Within PET-OMat-S (machine-learned potential), Sn4SSeTe2 (space group R-3m) is found to have a minimum optical phonon frequency ω_min at the Γ point (imaginary modes negative) of -39.66 cm-1. Within SevenNet-0 (machine-learned potential), Tl2SiSe3 (space group P-1, triclinic) (-1.6% (001) biaxial strain) is found to have a minimum optical phonon frequency ω_min at the Γ point (imaginary modes negative) of 15.22 cm-1.